GGA-PBEsol gives Cs₂GeBr₆ (Fm3̄m, No. 225) a formation energy of -1.30 eV/atom. GGA-PBEsol predicts that VPd2Au (R3m) has a formation energy of -0.15 eV/atom. rVV10 predicts that NiPtSe₄ (P1, No. 1) has a formation energy of -0.29 eV/atom. r²SCAN predicts that NbCr₆Ge₆ (P6/mmm, No. 191) has a formation energy of 0.05 eV/atom. MACE-MPA-0 (machine-learned potential) gives LiCd2GaS4 (I-42m) a formation energy of -0.84 eV/atom. r²SCAN+rVV10 gives V₈N (P4₂/mnm, No. 136) a formation energy of -0.40 eV/atom. r²SCAN gives Ca₃Ni₇SiGe (R3m, No. 160) a formation energy of -0.33 eV/atom. HSE predicts that Mg₂Cd₂Zn₄Te₅Se₃ (Pm, No. 6) has a formation energy of -0.78 eV/atom. GGA-PBEsol predicts that RbTe (P-62m) has a formation energy of -0.81 eV/atom. MS2 gives GaAl₃AsPSb₂ (Cm, No. 8) (remark: doubtful: it includes the strain energy of another functional's geometry) a formation energy of -0.36 eV/atom. r²SCAN predicts that La₂Pt₃PdSn₂ (P3m1, No. 156) has a formation energy of -0.99 eV/atom. GGA-PBEsol gives RhIn₂ (I4/mcm, No. 140) a formation energy of -0.35 eV/atom. HSE predicts that HgMg₂ZnTe₄ (Pmm2, No. 25) has a formation energy of -0.73 eV/atom. PET-OMat-S (machine-learned potential) predicts that PtV₂Se₆ (C2/m, No. 12) (remark: doubtful: it includes the strain energy of another functional's geometry) has a formation energy of -0.55 eV/atom. PBEsol+D3(BJ) predicts that AuPO₄ (gold(III) phosphate) (C2/c, No. 15) (remark: doubtful: it includes the strain energy of another functional's geometry) has a formation energy of -1.24 eV/atom. MACE-MPA-0 (machine-learned potential) gives Al₂GeTe (I4̄2d, No. 122) a formation energy of -0.17 eV/atom. GGA-PBEsol predicts that IrCu₂ (P3̄m1, No. 164) has a formation energy of 0.07 eV/atom. r²SCAN gives Fr3CsH4O4 (P1) a formation energy of -1.36 eV/atom. SevenNet-l3i5 (machine-learned potential) predicts that PtSi4P4 (P1) has a formation energy of -0.35 eV/atom. rev-vdW-DF2 gives AuAsS (Pca2₁, No. 29) a formation energy of -0.11 eV/atom. HSE predicts that CaScCu2Ge2 (P-3m1) has a formation energy of -0.61 eV/atom. HSE predicts that La₄In₃ (R3̄, No. 148) (remark: doubtful: it includes the strain energy of another functional's geometry) has a formation energy of -0.54 eV/atom. PET-OMat-S (machine-learned potential) predicts that FeRu₃CoNi₂ (Amm2, No. 38) has a formation energy of 0.13 eV/atom. GGA-PBEsol predicts that MgIn₂As₂ (P6₃/mmc, No. 194) has a formation energy of -0.26 eV/atom.